Calculated properties

At the PBEsol level, the RhCu(1 1 0) surface [I4₁/amd] (11.7 Å film) shows a density of states within about 0.2 eV of the Fermi level of 1.337 states/eV per atom.
According to LDA+SOC, a (111)-oriented slab of SrTl₃ (about 8 Å thick, with Ba for the outermost Sr) (remark: doubtful: the k-mesh, or the interpolation on it, may be too coarse) has a density of states within about 0.2 eV of the Fermi level of 0.619 states/eV per atom.
At the HISS level, the (001) surface of V4Rh4Co [I4/mmm] (7.3 Å film) shows a density of states within about 0.2 eV of the Fermi level of 0.668 states/eV per atom.
According to PBEsol, the La₂RuFeSi₄(0 1 0) surface [Amm2] (4.2 Å film) has a density of states within about 0.2 eV of the Fermi level of 0.739 states/eV per atom.